First-principles data

formula & space group & theory & heat of formation [eV per atom] \\
\hline
YbAgPb & P-6m2 & r2SCAN & -0.46 \\